Computed values

According to rVV10, As4O2S2TeSe in Cm has a hole effective mass (harmonic mean over directions) of 0.540 m₀. At the rVV10 level, Hf2H4SeS3 in Cm (remark: doubtful) shows a hole effective mass (harmonic mean over directions) of 0.344 m₀. At the r²SCAN level, NaLi2LaP2 (sodium lithium lanthanum phosphide) in P-3m1, No. 164 shows a hole effective mass (harmonic mean over directions) of 0.483 m₀. At the r²SCAN+D3(BJ) level, In2Sb2Te3Se3 in Pm, No. 6 (remark: doubtful) shows a hole effective mass (harmonic mean over directions) of 0.445 m₀.